Calculated properties

monoclinic HfO2 in P21/c, no. 14, Lu–Nb complex (Lu_Hf–Nb_Hf), charge +1, spin 1/2, about C1 symmetry, nucleus: Lu with 7 O at 2.15 to 2.33 Å, part of the defect, 2.33 Å from the atom with the most spin | DD-PBE0 on HSE06 geometries (remark: the isotropic part lacks core polarization) | Fermi contact hyperfine coupling of ¹⁷⁵Lu -22.0 MHz | anisotropic ¹⁷⁵Lu hyperfine constant b (A∥ = a + 2b) -0.77 MHz